- Hf2Se3Te (P3m1, trigonal), As_Te (site 1 of 2), 1 in 8: SG4 (remark: doubtful: it includes the strain energy of another functional's geometry) substitutional energy 0.9 eV
- Au3Ag12Cu (P4/mmm), Pd substituting for Ag (site 1 of 5), 1 in 24: r2SCAN substitutional energy -0.3 eV